First-principles data

r²SCAN predicts that C15 Rh2Sr(100) (outermost layer a half layer of Sr, subsurface 2 Rh) has a vertical relaxation of surface strontium (negative towards the centre of the slab) of 0.01 angstrom.
r2SCAN+U gives the (100) surface of Sr2MoO4 [Pbca] (ending in half a plane of O over Sr2MoO2) a vertical relaxation of surface oxygen (negative towards the centre of the slab) of -0.26 angstrom.
r²SCAN gives YAsP4(100) [No. 11] (outermost layer Y, subsurface As) a vertical relaxation of surface yttrium (negative towards the centre of the slab) of -1.70 angstrom.
r²SCAN predicts that the (11-20) surface of La3AgSiS7 [P63] (ending in half a plane of Ag2Si2S2 over S) has a vertical relaxation of surface silver (negative towards the centre of the slab) of -0.14 angstrom, a vertical relaxation of surface silicon (negative towards the centre of the slab) of -1.00 angstrom and a vertical relaxation of surface sulfur (negative towards the centre of the slab) of -0.22 angstrom.
r²SCAN predicts that the (110) surface of Heusler Ni2ZrGa [Fm-3m] (ending in Ni2ZrGa over Ni2ZrGa) has a vertical relaxation of surface nickel (negative towards the centre of the slab) of -0.13 angstrom, a vertical relaxation of surface zirconium (negative towards the centre of the slab) of 0.17 angstrom and a vertical relaxation of surface gallium (negative towards the centre of the slab) of -0.03 angstrom.
r2SCAN+U predicts that Mn2SrBaO6(10-10) [No. 194] (outermost layer a half layer of Ba2O2, subsurface 2 O) has a vertical relaxation of surface barium (negative towards the centre of the slab) of -0.14 angstrom and a vertical relaxation of surface oxygen (negative towards the centre of the slab) of -0.24 angstrom.
r²SCAN predicts that IrSbS(010) [No. 29] (outermost layer S, subsurface Ir) has a vertical relaxation of surface sulfur (negative towards the centre of the slab) of -0.09 angstrom.
r2SCAN+rVV10 predicts that the (010) surface of CsSnSe3 [P-1] (ending in Cs over Se) has a vertical relaxation of surface cesium (negative towards the centre of the slab) of -0.02 angstrom.
r2SCAN+rVV10 predicts that the (11-2) surface of Ba3Zn2As4 [C2/m] (ending in Zn over As) has a vertical relaxation of surface zinc (negative towards the centre of the slab) of -0.44 angstrom.
r²SCAN gives B19 CdMg(100) (outermost layer CdMg, subsurface CdMg) a vertical relaxation of surface magnesium (negative towards the centre of the slab) of 0.12 angstrom and a vertical relaxation of surface cadmium (negative towards the centre of the slab) of 0.11 angstrom.
r2SCAN+rVV10 predicts that the (001) surface of C16H36Ag2N4O5 [C2] (ending in H over H, CH, CH (out of CH2) and H) has a vertical relaxation of surface hydrogen (negative towards the centre of the slab) of -0.01 angstrom.
r2SCAN+rVV10 predicts that Al2SbAs(112) [No. 115] (outermost layer Al, subsurface AlSbAs) has a vertical relaxation of surface aluminum (negative towards the centre of the slab) of -0.55 angstrom.